WC run on PbSi8C (Cm) finished: DOS within ~0.4 eV of EF = 0.193 states/eV per atom
r2SCAN-L run on HfZrO (P21/c) finished: DOS within ~0.4 eV of EF = 0.393 states/eV per atom
MACE-MPA-0 (machine-learned potential) run on Ti5Nb3CN7 (Cm), Mo-on-Nb substitution (MoNb) (site 2 of 2), 1 in every 6 substituted finished: substitution energy = 1.2 eV
r2SCAN run on SiGe (Pnnm) finished: E_form = 0.0 eV/atom
PBEsol run on Hf2Cu2Ga(101) surface (P4/mbm), thickness t = 13.2 Å finished: surface energy γ = 2.2 J/m2
HSE06 run on Pt3Pd5 (R-3m), neutral Pt antisite on the Pd site (PtPd) (site 1 of 3), Pt-rich environment, 32 atoms per supercell (remark: doubtful: it includes the strain energy of another functional's geometry) finished: formation energy E_f = -0.1 eV
r2SCAN run on CaAl2O4 (P21/m), Sn-on-Al substitution (SnAl) (site 1 of 2), 1 in every 8 substituted finished: net spin magnetic moment per cell = 1 Bohr magnetons, maximum local spin moment = 0.172 Bohr magnetons
LAK run on Al8AsP3Sb4 (R-3m) (remark: doubtful: it includes the strain energy of another functional's geometry) finished: E_form = 0.0 eV/atom
HSE06 run on YScO3 (Imma), Ba-on-Y substitution (BaY), Ba doping level: 25% finished: theoretical widest DOS gap near the Fermi level EF = 3.961 eV, theoretical ε(lowest unoccupied) − ε(highest occupied) = 1.263 eV, net spin magnetic moment per cell = 1 Bohr magnetons, maximum local spin moment = 0.780 Bohr magnetons; vs experimental value: YScO3 (phase not stated): band gap = 5.8 eV (film, co-sputtered on Ge)
r2SCAN run on SbSnPS6 (R3), Cd substituting for Sb, 1 in 4 finished: substitution energy = -0.8 eV
HSE06 run on Sn5HgSe6 (C2/m) (remark: doubtful: it includes the strain energy of another functional's geometry) finished: E_form = -0.3 eV/atom
PBEsol run on Y3PS2 (P-3m1) finished: E_form = -2.0 eV/atom
r2SCAN run on IrCo5Al2 (Amm2) finished: DOS within ~0.4 eV of EF = 0.880 states/eV per atom, spin polarisation near the Fermi level = -68.92 %, maximum local spin moment = 1.809 Bohr magnetons
r2SCAN run on SrZn2As2(100) surface (I4/mmm), thickness t = 8.0 Å finished: theoretical lowest direct bandgap = 0.500 eV
HSE06 run on CsAuH3(100) surface (I4/mmm), thickness t = 6.2 Å finished: theoretical lowest direct bandgap = 4.465 eV
optB88-vdW run on NiV2S4 (P-1) finished: DOS within ~0.4 eV of EF = 0.720 states/eV per atom
PBEsol run on LaZnC (C2/m), Mg substituting for Zn, 1 in 8 finished: substitution energy = 0.6 eV
r2SCAN run on Hf3P (Cmcm), neutral P vacancy (VP), cell size N_atoms = 24 finished: DOS within ~0.4 eV of EF = 0.645 states/eV per atom
r2SCAN run on Ga2BN3(100) surface (Imm2), thickness t = 5.9 Å finished: IP = 5.6 eV
AM05 run on TaCuZn2 (Cmmm) finished: DOS within ~0.4 eV of EF = 0.381 states/eV per atom
PBEsol run on Au3Ag3In2 (Pmmm) finished: DOS within ~0.4 eV of EF = 0.287 states/eV per atom
LAK run on SrMgO2 (P3121) finished: E_form = -2.9 eV/atom
PBEsol run on NiAs-type BaO(11-20) surface (P63/mmc), thickness t = 3.7 Å finished: electron affinity (EA) = 0.9 eV; vs experimental value: BaO (Fm-3m): electron affinity = 0.57 eV
r2SCAN run on hexagonal ZrO(10-11) surface, thickness t = 10.4 Å finished: mean NN distance = 2.134 Å, slab thickness d between the centres of the outermost atoms = 9.592 Å, minimum interatomic distance = 2.030 Å